Calculated properties

- Si(100)-(2×1), with one H on each dimer atom, reaction Si-H* + AlMeCl2 → Si-AlCl2* + CH4 (ligand exchange on a hydrogen-ended surface), 1.18 nm² cell: r2SCAN+rVV10 change in the cell's outward dipole (at the transition state, from the surface before the step) -0.04 e Å, Hirshfeld charge of the reacting Si atom (at the transition state) -0.01 e, Hirshfeld charge of the reacting H atom (at the transition state) 0.00 e, Hirshfeld charge of the reacting Al atom (at the transition state) 0.37 e, Hirshfeld charge of the reacting C atom (at the transition state) -0.19 e, change in the cell's outward dipole (after the step, with any gaseous product gone, from the surface before the step) -0.22 e Å
- SiO₂(101) (α-cristobalite, 4.9 Cl/nm²), etch step (*O)2SiCl2 + HF(g) → (*O)SiCl2F + *OH (HF breaking the Si-O back bond; once the site has reacted with 1 HCl), 1.63 nm² surface cell: r2SCAN+rVV10 change in the cell's outward dipole (with the products adsorbed, from the surface before the step) 0.18 e Å